| Formula | Case | Method | Remark | Result |
|---|---|---|---|---|
| regular Ga-O bond near the a-Al2O3/a-InGa3Zn2O8 interface | 0.9 Å into the amorphous InGa3Zn2O8 from interface 2, total charge 0, reaction: Ga-O + H2O → Ga-OH + H-O | HISS | one path at one site in one model; not checked against measurements | energy of the transition state relative to the neutral site alone and H2O in the gas 1.11 eV; energy of the final state relative to the neutral site alone and H2O in the gas 0.23 eV |
| a regular As-As bond near the interface of Al2O3 on As-terminated In0.5Ga0.5As(001) | 1.2 Å into the In0.5Ga0.5As from interface 2, the lower As-terminated (001) face of In0.5Ga0.5As against Al2O3, total charge 0, reaction: As-As + H2O → As-OH + H-As | r2SCAN meta-GGA | one path at one site in one model; an end point may not be fully relaxed; a doubtful saddle; no saddle lies above both ends; more than one step, with one saddle converged; not checked against measurements | energy of the transition state relative to the neutral site alone and H2O in the gas 0.37 eV |